Computed values

[PET-OMAD-S (machine-learned potential)] Zn7CdS4Se3Te in Pm: arithmetic mean of the Voigt and Reuss shear moduli = 26.47 GPa, E_VRH = 69.75 GPa, Γ-point frequency of the computational cell's topmost phonon branch = 324.7 cm-1, Cd8S4Se3Te–Zn8S4Se3Te mixing energy (Pm endmembers as reference) = 11.96 meV per atom
[MACE-MPA-0 (machine-learned potential)] simple cubic Ge: arithmetic mean of the Voigt and Reuss shear moduli = 27.48 GPa, E_VRH = 71.99 GPa, second-order elastic constant C11 = 150.3 GPa, second-order elastic constant C12 = 19.48 GPa, second-order elastic constant C44 = 13.99 GPa [measured: Ge (Fd-3m): shear modulus 52 GPa (300 K), Young's modulus 130.3 GPa (298 K, quasi-isotropic)]